Simulation summary

substrate-free ZrO2 film 8 cation layers thick, cut parallel to the (101) plane of the monoclinic P21/c crystal, H2O adsorbed on both faces, 3 per 42 Å² on each
functional: r2SCAN+rVV10
remark: this method missed its lab check
surface energy (mean of both faces, relative to the crystal and free H2O at 0 K): 0.07 J/m²
E_ads per H2O on the clean slab (negative if exothermic): -1.610 eV

vacuum-separated HfO2 (001) slab containing 5 cation planes and constructed from the antipolar orthorhombic structure (space group Pbca), hkl relative to a 10.0 Å × 5.2 Å × 5.0 Å cell, unpassivated
functional: r2SCAN+rVV10
remark: not checked against measurements; it may have no barrier to the lower form; only metastable
surface energy (mean of both faces): 2.21 J/m²
ΔE_tot w.r.t. the bulk P21/c phase: 742.4 meV per cation
E − E_min (E_min: lowest energy found for this film): 59 meV per cation
absolute difference in E_vac between the top and bottom surfaces: 0.00 eV

a free-standing (100) film of 8 cation layers cut from tetragonal (P42/nmc) Hf0.5Zr0.5O2, indexed on a 3.6 × 3.6 × 5.2 Å cell, Hf and Zr in alternate planes, with 1 × (O added as a peroxide) on each face per 37 Å² cell
functional: LDA on r2SCAN+rVV10 geometries
remark: not checked against measurements; it may have no barrier to the lower form; only metastable
surface energy (mean of both faces, relative to the crystal and free O2 at 0 K): 1.60 J/m²
ΔE vs. bulk m-phase (P21/c) and free O2 at 0 K: 547.2 meV per cation
absolute difference in E_vac between the top and bottom surfaces: 0.03 eV